{"compound": "Ag₂ZnSnTe₂S₂", "space_group": "Fmm2, orthorhombic", "method": "r2SCAN + SOC", "remark": "The undoped crystal's own electrons and holes change the coefficient by 10 μV/K or more up to 10²⁰ per cm³ at 300 K, up to 10²⁰ at 600 K and up to 10²⁰ at 900 K, and the second set's often at heavier doping and lower temperature too. Those values hang on the overlap, and on giving electrons and holes the same relaxation time. r2SCAN can close a real gap. HSE06 gives these bands a gap of 0.24 eV", "undoped conductivity over relaxation time (300 K) [×10¹⁸ per Ω m s]": 2.4, "undoped conductivity over relaxation time (600 K) [×10¹⁸ per Ω m s]": 5.7, "undoped conductivity over relaxation time (900 K) [×10¹⁸ per Ω m s]": 10}
{"compound": "ZrTe₅", "space_group": "Cmcm, orthorhombic", "method": "HSE06 + SOC", "undoped conductivity over relaxation time (300 K) [×10¹⁸ per Ω m s]": 0.68, "undoped conductivity over relaxation time (600 K) [×10¹⁸ per Ω m s]": 4.3, "undoped conductivity over relaxation time (900 K) [×10¹⁸ per Ω m s]": 12}
{"compound": "Zn₅Te₄S", "space_group": "Imm2, orthorhombic", "method": "HSE06 + SOC", "undoped conductivity over relaxation time (a, 900 K) [×10¹⁸ per Ω m s]": 6.1e-05, "undoped conductivity over relaxation time (b, 900 K) [×10¹⁸ per Ω m s]": 3e-05, "undoped conductivity over relaxation time (c, 900 K) [×10¹⁸ per Ω m s]": 4.1e-05}
{"compound": "HfZrSeS₅", "space_group": "Pm, monoclinic", "method": "HSE06 + SOC", "undoped conductivity over relaxation time (900 K) [×10¹⁸ per Ω m s]": 0.00023}
{"compound": "ZnAlAsS", "space_group": "R3m, rhombohedral", "method": "r2SCAN + SOC", "undoped conductivity over relaxation time (a, 900 K) [×10¹⁸ per Ω m s]": 9e-05, "undoped conductivity over relaxation time (c, 900 K) [×10¹⁸ per Ω m s]": 6.7e-05}
{"compound": "Ag₂CuPTe₄", "space_group": "I4̄, tetragonal", "method": "r2SCAN + SOC", "remark": "The undoped crystal's own electrons and holes change the coefficient by 10 μV/K or more up to 10¹⁹ per cm³ at 300 K, up to 10²⁰ at 600 K and up to 10²⁰ at 900 K, and the second set's often at heavier doping and lower temperature too. Those values hang on the overlap, and on giving electrons and holes the same relaxation time. r2SCAN can close a real gap. HSE06 gives these bands a gap of 0.37 eV", "undoped conductivity over relaxation time (300 K) [×10¹⁸ per Ω m s]": 2.1, "undoped conductivity over relaxation time (600 K) [×10¹⁸ per Ω m s]": 4.4, "undoped conductivity over relaxation time (900 K) [×10¹⁸ per Ω m s]": 7.6}
{"compound": "ScPtP", "space_group": "Pnma, orthorhombic", "method": "HSE06 + SOC", "undoped conductivity over relaxation time (300 K) [×10¹⁸ per Ω m s]": 25, "undoped conductivity over relaxation time (600 K) [×10¹⁸ per Ω m s]": 27, "undoped conductivity over relaxation time (900 K) [×10¹⁸ per Ω m s]": 31}
{"compound": "AgBiZrS4", "space_group": "Imma", "method": "r2SCAN + SOC", "remark": "The undoped crystal's own electrons and holes change the coefficient by 10 μV/K or more up to 10¹⁸ per cm³ at 900 K, and the second set's often at heavier doping and lower temperature too. Those values hang on the gap, and on giving electrons and holes the same relaxation time. r2SCAN usually makes a gap too narrow. HSE06 gives these bands a gap of 1.32 eV", "undoped conductivity over relaxation time (a, 600 K) [×10¹⁸ per Ω m s]": 0.00099, "undoped conductivity over relaxation time (a, 900 K) [×10¹⁸ per Ω m s]": 0.036, "undoped conductivity over relaxation time (b, 600 K) [×10¹⁸ per Ω m s]": 0.00096, "undoped conductivity over relaxation time (b, 900 K) [×10¹⁸ per Ω m s]": 0.033, "undoped conductivity over relaxation time (c, 600 K) [×10¹⁸ per Ω m s]": 0.00083, "undoped conductivity over relaxation time (c, 900 K) [×10¹⁸ per Ω m s]": 0.027}